First-principles data

We ran PET-OMAD-S (machine-learned potential) on BaTeSe2 (space group P4mm, no. 99) (remark: without LO-TO splitting) and found that its ω_max(Γ) is 134 cm-1.
We ran DFT (PBEsol) on KAu2PSe4 (space group I222, no. 23) (at 3 GPa) (remark: without LO-TO splitting) and found that its ω_max(Γ) is 415 cm-1.
When CuPbSeTe (space group Pmn21, no. 31) is calculated with r²SCAN+rVV10 (remark: without LO-TO splitting), the ω_max(Γ) is 233 cm-1.
We ran PET-OMat-S (machine-learned potential) on NaSbSe2 (space group R-3m, no. 166) (remark: without LO-TO splitting) and found that its ω_max(Γ) is 181 cm-1.
We ran DFT (PBEsol) on ordered KNa0.5Li0.5S0.5Se0.5 (space group Pmm2, no. 25) (-0.5% biaxial strain in the (100) plane) (remark: without LO-TO splitting) and found that its ω_max(Γ) is 301 cm-1.
We ran GFN1-xTB (tight binding) on ordered InP0.5As0.5 (space group R3m, no. 160) (+2% biaxial strain in the (0001) plane) (remark: without LO-TO splitting) and found that its ω_max(Γ) is 335 cm-1.
We ran PET-OMat-S+D3(BJ) (machine-learned potential) on bismuthinite (Bi2S3) (remark: without LO-TO splitting) and found that its ω_max(Γ) is 296 cm-1.
We ran r2SCAN meta-GGA on TiNiGe (space group Pnma) (-2% uniaxial strain along [010]) (remark: without LO-TO splitting) and found that its ω_max(Γ) is 318 cm-1.